Calculations on AlIn3P2AsSb (P1) with PBEsol+D3 yield a harmonic mean of the directional hole effective masses of 0.114 m0. With PBEsol, we obtain for monoclinic Cu2ScInW4O16 (C2) a harmonic mean of the directional hole effective masses of 1.980 m0, a shear modulus (VRH average) of 51.83 GPa, a Hill-averaged Young's modulus of 138.0 GPa, a highest Γ-point phonon frequency of the simulation cell of 847.4 cm^-1, an excess enthalpy over a mechanical mixture of C2/c CuInW2O8 and C2/c CuScW2O8 of 0.599 meV/atom and a Voigt-Reuss-Hill Poisson ratio ν_VRH of 0.331. Calculations on cubic Cs2NaAlBr6 (Fm-3m) with LDA (remark: doubtful) yield a harmonic mean of the directional hole effective masses of 1.037 m0. Calculations on MgZn2S2Te (P3m1) with mBEEF yield a harmonic mean of the directional hole effective masses of 0.326 m0. Calculations on AgIn2AsS2 (I-4m2) with TASK yield a harmonic mean of the directional hole effective masses of 0.288 m0. With r2SCAN, we obtain for monoclinic Ca6SeTeS4 (C2) a harmonic mean of the directional hole effective masses of 0.513 m0, a highest Γ-point phonon frequency of the simulation cell of 270.6 cm^-1 and an excess enthalpy over a mechanical mixture of C2/m Ca6SeTe5 and C2/m Ca6SeS5 of 33.18 meV/atom. With SCAN+rVV10, we obtain for trigonal InAlWO6 (P-31c) a harmonic mean of the directional hole effective masses of 1.717 m0. With PBEsol, we obtain for rhombohedral Na2SiSO6 (R3) (remark: doubtful) a harmonic mean of the directional hole effective masses of 7.387 m0. Calculations on Sc2Se3 (P-3m1) with mBEEF yield a harmonic mean of the directional hole effective masses of 0.750 m0. Calculations on monoclinic Sr3Ca5N4F4 (Cm) with r2SCAN (remark: doubtful) yield a harmonic mean of the directional hole effective masses of 2.415 m0. With r2SCAN, we obtain for rhombohedral Li2YO6I (R-3) (remark: doubtful) a harmonic mean of the directional hole effective masses of 2.788 m0. With HSE06+D3(BJ), we obtain for monoclinic HfZr3S8 (Pm) a harmonic mean of the directional hole effective masses of 0.652 m0, a shear modulus (VRH average) of 26.76 GPa, a Hill-averaged Young's modulus of 67.22 GPa, a highest Γ-point phonon frequency of the simulation cell of 370.1 cm^-1, an excess enthalpy over a mechanical mixture of R-3m HfS2 and R-3m ZrS2 of 0.393 meV/atom and a Voigt-Reuss-Hill Poisson ratio ν_VRH of 0.256.